Simulation summary

DFT (PBEsol) gives TiWTa$_2$ (space group P4/mmm) an elastic constant C33 of 244.5 GPa, an elastic constant C44 of 39.35 GPa, a highest zone-centre vibration of the computed cell of 240.8 cm⁻¹, a Poisson's ratio (Hill average) of 0.389, a longitudinal speed of sound in a polycrystal of 4.168 km/s and a transverse speed of sound in a polycrystal of 1.774 km/s.